{"compound": "GaLuO3", "space_group": "P63/mmc", "method": "HSE06@PBE", "calculated lowest direct bandgap [eV]": 4.545}
{"compound": "Au2MgSiS4", "system": "2D slab", "method": "DFT-r2SCAN", "calculated lowest direct bandgap [eV]": 2.321}
{"compound": "HfSi5Ge6", "space_group": "Cm", "method": "DFT-r2SCAN", "calculated lowest direct bandgap [eV]": 0.697}
{"compound": "Si2As3PO14", "space_group": "P1", "system": "+2% biaxial strain in the (001) plane, other dimensions held", "method": "RPBE", "calculated lowest direct bandgap [eV]": 2.346}